First-principles data

Calculations on SnNbS₄ [#10] (-2.25% uniaxial strain along [010], other dimensions held) with optB88-vdW yield a density of states within about 0.2 eV of the Fermi energy of 0.408 states/eV per atom.

With AM05, we obtain for Ni₄Co₃Ge₄ [#156] (+1% biaxial strain in the (11-20) plane) a theoretical E_gap of 0.00 eV.

Calculations on CdZnTe2 [P3m1] with PET-OMAD-S+D3(BJ) (machine-learned potential) yield a lowest zone-center optical phonon frequency (negative if imaginary) of 31.14 cm⁻¹.

Calculations on O3-ScNaO₂ (+3% biaxial strain in the (0001) plane) with rSCAN yield a total energy per atom referenced to zero strain of 20.73 meV/atom and a ⟨σ∥⟩ (tension positive) of 9.260 GPa.

With DFT (PBEsol), we obtain for SnNa₂CAsO₇ [#11] a volume per atom of 14.5 Å³ per atom.

Calculations on TaTiSr₂O₆ [#87] with r2SCAN meta-GGA (remark: doubtful: it includes the strain energy of another functional's geometry) yield a formation energy per atom of -3.38 eV/atom.

Calculations on AlI₃O₉ [#173] with DFT-LDA yield a volume per atom of 12.8 Å³ per atom.

Calculations on NbScSe₄ [#187] (-2.4% biaxial strain in the (0001) plane) with PBE+D3(BJ) yield an εzz (z normal to the (0001) plane) of 2.027 %.

Calculations on a sheet of ordered W₀.₅Mo₀.₅Te₂ with HSE03 yield an IP of 5.00 eV.

Calculations on NiPtTe₂ [#160] with PBE+D3(BJ) yield a density of states within about 0.2 eV of the Fermi energy of 0.516 states/eV per atom and an average Fermi velocity of 7.048 10⁵ m/s.

With DFT (PBEsol), we obtain for Re₂CsP₂ [#139] a density of states within about 0.2 eV of the Fermi energy of 0.722 states/eV per atom, an elastic tensor component C11 of 110.9 GPa, an elastic tensor component C12 of 137.2 GPa, an elastic tensor component C13 of 31.73 GPa, an elastic tensor component C33 of 73.62 GPa and an elastic tensor component C44 of 31.40 GPa.

Calculations on Pt₄GeV [#187] (-1.2% biaxial strain in the (0001) plane) with LAK (remark: doubtful: the average over energy may be far from the value at the Fermi level itself, and can even change the other way) yield a density of states within about 0.2 eV of the Fermi energy of 0.777 states/eV per atom.